Computed values

crystal; case; theory; remark; result
Si_Ga defect near the interface between amorphous SiO2 and the amorphous InGaZnO4 beneath it; 3.7 Å from interface 2 in a-InGaZnO4, coordinated by 5 O; hybrid DFT (HSE06); one site in one model; "net spin moment of the cell at charge +1 0.00 Bohr magnetons; distance from the Si atom to its nearest bonded neighbor, O, in the +1 charge state 1.621 Å; IAO-based partial atomic charge on Si at total charge +1 1.69 e"
a C dangling bond (backed by three Si) with added H near the interface of nitrided SiO2 on 4H-SiC(11-20); 0.8 Å into the 4H-SiC from interface 1; hybrid DFT (HSE06); one site in one model; net spin moment of the cell at charge 0 0.00 Bohr magnetons
H interstitial near the o-HfO2(100)/a-SiO2 interface; orthorhombic HfO2, 6.1 Å from interface 2, O CN = 1 at q = +1, Hf CN = 2 at q = -1; hybrid DFT (HSE06); one site in one model; "net spin moment of the cell at charge -1 0.00 Bohr magnetons; distance from the H atom to its nearest bonded neighbor, Hf, in the -1 charge state 1.941 Å; IAO-based partial atomic charge on H at total charge -1 -0.22 e"